Simulation summary

Within r2SCAN ΔSCF on r2SCAN+rVV10 geometries, a C atom (in C3H9NSi; bonded to 3 H and Si) of the adsorbed product of the step O-SiMe2(NMe2)* + H → O-SiMe(NMe2)* + CH4 (earlier: SiMe2(NMe2)2 binds at O-H and loses NMe2 as HNMe2) on hydroxylated α-cristobalite SiO2(101) (single silanols, 4.9 OH/nm²) (areal coverage of 0.61 per square nanometer) (remark: not checked against measurements; the product may have lower forms) is found to have a core-level C 1s binding-energy shift (relative to C bonded to 3 H and Si in gaseous SiMe2(NMe2)2) of 0.33 eV, an initial-state part of the C 1s shift (relative to C bonded to 3 H and Si in gaseous SiMe2(NMe2)2) of 1.03 eV and a final-state (screening) part of the C 1s shift (relative to C bonded to 3 H and Si in gaseous SiMe2(NMe2)2) of -0.70 eV.